Computed values

When the step from Si3H8* + Br* to SiH3SiH2SiH2* + HBr* on the C49-TiSi2(021) slab terminated by silicon (axes chosen so that b > c > a) is calculated with harmonic transition-state theory on optB88-vdW//rev-vdW-DF2 (remark: the same calculation in rev-vdW-DF2 missed its lab check on barriers), the log10 of the site-normalized backward rate constant in s⁻¹ at unit coverages, 300 °C is 10.9.
When polar orthorhombic (Pca21) HfO2 with Te on 3.12% of the cation sites (stress-free, one quasi-random Hf31TeO64 cell) is calculated with r2SCAN+rVV10, the mean static k value at fixed strain is 21.8, the clamped static relative permittivity along a (long axis) is 20.0, the static dielectric constant along b at fixed strain is 23.6 and the static dielectric constant along the polar c axis at fixed strain is 21.7.
We ran r2SCAN meta-GGA on Cl at an interstitial site in amorphous Ga-Zn oxide (Ga:Zn = 2:1 at. ratio) (at a site where it rests at charge -1 as a chloride ion, with Cl bonded to Ga at 2.29 Å, Ga at 2.60 Å, Fermi level at the conduction band minimum, against ½Cl2) (remark: a learned potential made the glass; not checked against measurements; one site in one model) and found that its energy required to form the defect in charge state -1 is -1.02 eV.
When the reaction O-Hf(NEtMe)(OH)2* + H2O → O-Hf(OH)3* + HNEtMe (co-reactant's ligand exchange; following O-H* + Hf(NEtMe)4 → O-Hf(NEtMe)3* + HNEtMe and then O-Hf(NEtMe)3* + H2O → O-Hf(NEtMe)2(OH)* + HNEtMe and then O-Hf(NEtMe)2(OH)* + H2O → O-Hf(NEtMe)(OH)2* + HNEtMe; the grafted Hf is bonded to one O and one OH of the surface) on alpha-cristobalite SiO2 (101) surface, single silanol coverage 4.9 /nm² (1.63 nm² cell) is calculated with RPBE//r2SCAN+rVV10 (remark: r2SCAN+rVV10 missed its lab check on barriers), the barrier height referenced to the adsorbed state is 0.16 eV, the transition state energy with respect to the isolated reactants is 0.07 eV, the reverse reaction barrier relative to the adsorbed product state is 0.84 eV and the overall activation energy, largest rise from any state to a later one, with desorption included is 0.16 eV.
We ran r2SCAN + T-matrix on a K substitutional on Al in wurtzite AlN (charge -2) (remark: not checked against measurements; the defect's scattering is probably a little low; a weak resonance can come from the cell's size) and found that its resonant frequency of phonon–defect scattering is 3.9 THz.
We ran RPBE//r2SCAN+rVV10 on the reaction NH3(g) → NH2* + H* (dissociative adsorption) at the two atoms of one dimer (bare Si and bare Si) on H-terminated Si(001)-(2×1) except at the reaction site (2.36 nm² cell) (remark: r2SCAN+rVV10 missed its lab check on barriers) and found that its barrier height referenced to the adsorbed state is 0.79 eV, its transition state energy with respect to the isolated reactants is -0.13 eV and its reverse barrier is 1.72 eV.
When H_ad–Ta_Mo complex, free-standing 2H-phase MoTe2 single layer is calculated with rev-vdW-DF2 (remark: the same atoms are lower as another defect; not checked against measurements), the formation energy when neutral (from bcc Ta, H2 gas and bcc Mo) is 0.41 eV.
We ran DFT-LDA on N-doped antipolar Pbca HfO2 (3.12% of anion sites) with charge-compensating vacancies on 1.56% of the O sites (stress-free, Hf32O61N2 cell) (remark: not checked against measurements) and found that its smallest pseudocubic lattice constant is 4.955 angstrom, its b_pc (a_pc ≤ b_pc ≤ c_pc) is 5.021 angstrom and its largest pseudocubic lattice parameter is 5.174 angstrom.
We ran r2SCAN+rVV10 with PBEsol's Born charges and ε∞ on rutile-type TiO2 with 2 substitutional Ga on the Ti sublattice and 1 vacancy on the O sublattice per 8-formula-unit cell (lowest arrangement found, (001) film at +2% biaxial strain, space group P1, the ideal rutile cell's axes a ≤ b, single domain at 0 K and fixed strain) (remark: this method missed its lab check; the cell is polar, so this may be a frozen ferroelectric's response; undoped rutile TiO2 comes out much too soft) and found that its average static permittivity ⟨ε_s⟩ is 89.5, its static out-of-plane permittivity is 51.3, its static dielectric constant along a is 91.8, its static dielectric constant along b is 125 and its c-axis static dielectric constant is 51.3.
When a layer of adsorbed SiH3 on Mo/Si-terminated tetragonal MoSi2(110) (1.25 nm² cell) is calculated with rev-vdW-DF2, the surface work function at 6.4 adsorbates/nm² is 4.66 eV, the average net Bader charge on each adsorbate at 6.4 nm^-2 is -0.17 e, the surface work function at 7.2 adsorbates/nm² is 5.13 eV, the average net Bader charge on each adsorbate at 7.2 nm^-2 is -0.21 e, the surface work function at 8.0 adsorbates/nm² is 4.82 eV and the average net Bader charge on each adsorbate at 8.0 nm^-2 is -0.15 e.
We ran transition-state theory on RPBE//r2SCAN+rVV10 on the reaction Cl* + SiMe3* → SiMe3Cl (ligand's removal by a reducing agent's fragment; following SiMe3Cl → SiMe3* + Cl*; the grafted Si is bonded to three Cu of the surface) on clean (111) surface of Cu (0.88 nm² cell) (remark: not checked against measurements) and found that its log10 k (k in s⁻¹) at 100 °C is -0.6, its log10 k (k in s⁻¹) at 200 °C is 2.3, its log10 k (k in s⁻¹) at 300 °C is 4.1 and its log10 k (k in s⁻¹) at 400 °C is 5.5.
When a lone Mo adatom on an Ir-doped Mo(110) surface (1/4 of top-layer sites substituted) is calculated with r2SCAN+rVV10 (remark: the added element's arrangement is assumed), the closest Mo separation at the diffusion saddle point (lowest-barrier hop) is 2.25 angstrom, the perpendicular height at the transition state for the most favourable hop, referenced to the clean surface's highest atom is 1.75 angstrom, the QTAIM (Bader) charge at the saddle point of the lowest-barrier hop is 0.06 e and the abs(μ_spin) on the adatom (Hirshfeld, easiest-hop saddle) is 0.00 μ_B.
We ran RPBE//rev-vdW-DF2 on SiBr2Cl* dissociation to SiBrCl* + Br* over Si-terminated TiSi(210) (lattice constants b < c < a) (remark: not checked against measurements) and found that its reaction energy E_rxn, non-interacting separate adsorbates is -0.06 eV.
We ran DD-PBE0 on HSE06 geometries on As on N's site in beta-Si3N4 (P63/m) (charge -1, spin 1/2, on the N site with 3 Si at a mean 1.74 Å, about C1 symmetry, nucleus: N with 3 Si at 1.70 to 1.77 Å, 1.77 Å from the atom with the most spin) (remark: this charge is never the stable one) and found that its isotropic hyperfine parameter A_iso of ¹⁴N is 49.3 MHz, its ¹⁴N dipolar HFCC A_dip (A∥ = A_iso + 2A_dip) is 1.76 MHz, its C_Q(¹⁴N) is -2.36 MHz and its Voronoi spin population of the atom is 0.057 electrons.
When a Ga atom (bonded to 4 O; 3.52 Å from the defect) at an O vacancy holding two H (charge +2; as one H on metal and a hydroxyl; the missing O was bonded to 1 In and 3 Zn; nearest metals Zn at 1.9 Å, Zn at 2.0 Å, Zn at 2.4 Å, In at 2.6 Å and Ga at 3.1 Å) in a-InGaZnO (In:Ga:Zn = 1:1:4) is calculated with HSE06 on r2SCAN geometries (remark: such values missed their lab check; a learned potential made the glass), the nuclear quadrupole coupling constant C_Q of ⁷¹Ga is 16.2 MHz.
When an In atom (neighbours O at 2.11, 2.12, 2.14, 2.17 and 2.27 Å; nearest metal Ga at 3.04 Å; 2.3 Å from the defect) at an O vacancy (charge +1; the missing O was bonded to 1 In, 2 Ga and 1 Zn; nearest metals Ga at 1.8 Å, Ga at 2.3 Å, In at 2.3 Å, Zn at 2.8 Å and Ga at 3.4 Å) in a-InGaZnO (In:Ga:Zn = 2:3:1) is calculated with r2SCAN meta-GGA (remark: not checked against measurements; a learned potential made the glass; this method's Ga and In couplings were 30 to 70% too small in two measured radicals; the isotropic part lacks core polarization; this form is never the stable one in HSE06), the ¹¹⁵In isotropic hyperfine coupling constant is 684 MHz, the principal ¹¹⁵In hyperfine coupling constant of least magnitude is 647 MHz, the principal value of A(¹¹⁵In) with the second-largest magnitude is 649 MHz and the ¹¹⁵In A-tensor principal value (largest by absolute value) is 754 MHz.